Computed values

DFT (LDA) gives a 2D form of LiOH an electron affinity of 1.36 eV.

PBE+D4 gives the (110) surface of zinc-blende GaP (space group F-43m) (3.8 Å film) an electron affinity of 3.77 eV. When it is measured, the electron affinity is 3.45 eV (single crystal, (110) face, cleaved surface, approximate preliminary value, photoemission).

DFT-PBEsol predicts that Ti_{V} in CoV₂O₆ (space group C2/m, no. 12) (on 1 of 6 sublattice sites) (remark: doubtful) has a substitution energy of -1.02 eV.

DFT-r2SCAN predicts that a neutral Ta vacancy in AlB2-type TaB2 (space group P6/mmm) (24-atom cell) has a mean outward shift of the defect site's first shell of neighbours of -0.046 Å and a largest shift of a host atom of 0.047 Å.

MACE-MPA-0 (machine-learned potential) gives W_{Nb} in full-Heusler NbFe₂Al (space group Fm3̄m, no. 225) (on 1 of 8 sublattice sites) a substitution energy of 0.80 eV.

DFT-HSE06 predicts that a neutral Sc vacancy in YScAlN3 (space group P3m1) (24-atom cell) has a theoretical gap between filled and empty levels of 0.000 eV.

r2SCAN+rVV10 predicts that neutral Oᵢ in wurtzite ZnS (space group P6₃mc, no. 186) (36-site supercell, μ_Zn at the Zn-rich limit) (remark: doubtful: it includes the strain energy of another functional's geometry) has a defect formation energy of 0.24 eV.

DFT-PBEsol predicts that the D022-TiGa₃ (100) surface (d_slab = 3.8 Å) has a work function of 4.14 eV.